DFT results

When LaNbO4 (I41/a) (+3% uniaxial strain along [001], other dimensions held) is calculated with r²SCAN+SOC, the energy relative to the unstrained cell is 6.258 meV/atom and the uniaxial stress, positive in tension is 4.597 GPa.